Simulation summary

We ran LDA (VWN) on the (111) surface of Ni (Fm-3m) (12.2 Å film) and found that its electronic DOS in a window of about ±0.2 eV centered on the Fermi energy is 1.880 states/eV per atom, its spin polarization near the Fermi level is -80.95 % and its maximum spin magnetic moment on a single atom is 0.700 μB.
When B32 LiCd is calculated with WC, the electronic DOS in a window of about ±0.2 eV centered on the Fermi energy is 0.341 states/eV per atom and the Fermi velocity averaged over the Fermi surface is 10.03 10⁵ m/s.
We ran PBE on B2 CoGa and found that its electronic DOS in a window of about ±0.2 eV centered on the Fermi energy is 0.627 states/eV per atom and its Fermi velocity averaged over the Fermi surface is 2.635 10⁵ m/s.
When the (110) Ti2ZnSi surface (#47) (4.5 Å film) is calculated with PBE, the electronic DOS in a window of about ±0.2 eV centered on the Fermi energy is 1.158 states/eV per atom.
When the (100) Re2SiGe surface (#4) (4.9 Å film) is calculated with PBEsol, the electronic DOS in a window of about ±0.2 eV centered on the Fermi energy is 0.749 states/eV per atom.
We ran PBE on a (100) film of WGeSi (about 8 Å thick, with Pt for the outermost Ge) and found that its electronic DOS in a window of about ±0.2 eV centered on the Fermi energy is 0.737 states/eV per atom.
When CaSb2 (Cmcm) is calculated with PBEsol, the electronic DOS in a window of about ±0.2 eV centered on the Fermi energy is 0.334 states/eV per atom.
We ran PBE on the (110) body-centered cubic molybdenum surface (17.6 Å film) and found that its electronic DOS in a window of about ±0.2 eV centered on the Fermi energy is 0.754 states/eV per atom.
We ran LDA on FeCo2Zn (P4/mmm) and found that its electronic DOS in a window of about ±0.2 eV centered on the Fermi energy is 0.853 states/eV per atom, its Fermi velocity averaged over the Fermi surface is 2.677 10⁵ m/s, its spin polarization near the Fermi level is -53.41 % and its maximum spin magnetic moment on a single atom is 2.790 μB.
When the (010) IrRhPd2 surface (#12) (6.8 Å film) is calculated with LDA, the electronic DOS in a window of about ±0.2 eV centered on the Fermi energy is 1.826 states/eV per atom.
We ran r2SCAN+rVV10 on the (010) zirconium diphosphide surface (#62) (7.0 Å film) (remark: doubtful) and found that its electronic DOS in a window of about ±0.2 eV centered on the Fermi energy is 0.190 states/eV per atom.
When the (110) NiRu surface (#123) (5.4 Å film) is calculated with r2SCAN (remark: doubtful), the electronic DOS in a window of about ±0.2 eV centered on the Fermi energy is 1.454 states/eV per atom.
When a thin (110)-oriented layer of Li3Mg2 (about 9 Å thick, with Cd for the outermost Li) is calculated with PBEsol (remark: doubtful), the electronic DOS in a window of about ±0.2 eV centered on the Fermi energy is 0.646 states/eV per atom.
We ran WC on the (110) Fe5Co4Ni surface (#123) (5.9 Å film) (remark: doubtful) and found that its electronic DOS in a window of about ±0.2 eV centered on the Fermi energy is 0.774 states/eV per atom and its spin polarization near the Fermi level is -49.19 %.
When the (001) pyrite-type copper disulfide surface (5.7 Å film) is calculated with r2SCAN+rVV10, the electronic DOS in a window of about ±0.2 eV centered on the Fermi energy is 0.809 states/eV per atom.
When the (001) rock-salt indium nitride surface (11.8 Å film) is calculated with PBE (remark: doubtful), the electronic DOS in a window of about ±0.2 eV centered on the Fermi energy is 0.091 states/eV per atom.
When the (110) surface of AuIn (P4/mmm) (13.4 Å film) is calculated with PBE, the electronic DOS in a window of about ±0.2 eV centered on the Fermi energy is 0.353 states/eV per atom.
We ran PBE on the (0001) 4H hexagonal silver surface (4.7 Å film) (remark: doubtful) and found that its electronic DOS in a window of about ±0.2 eV centered on the Fermi energy is 0.301 states/eV per atom.
We ran WC on the (010) niobium diantimonide surface (#12) (7.2 Å film) and found that its electronic DOS in a window of about ±0.2 eV centered on the Fermi energy is 0.623 states/eV per atom.
When Pt2GeSi (#31) is calculated with rev-vdW-DF2, the electronic DOS in a window of about ±0.2 eV centered on the Fermi energy is 0.251 states/eV per atom.
We ran PBEsol on the (110) surface of LiMg2Pt (Fm-3m) (11.3 Å film) and found that its electronic DOS in a window of about ±0.2 eV centered on the Fermi energy is 0.399 states/eV per atom.
When a thin (0001)-oriented layer of gallium (about 12 Å thick, with Al for the outermost Ga) is calculated with PBEsol (remark: doubtful), the electronic DOS in a window of about ±0.2 eV centered on the Fermi energy is 0.421 states/eV per atom.
We ran PBE on the (010) surface of FeB-type TiSi (Pnma) (3.6 Å film) and found that its electronic DOS in a window of about ±0.2 eV centered on the Fermi energy is 0.849 states/eV per atom.
When the (001) rock-salt lanthanum monosulfide surface (#225) (11.6 Å film) is calculated with PBE, the electronic DOS in a window of about ±0.2 eV centered on the Fermi energy is 0.561 states/eV per atom.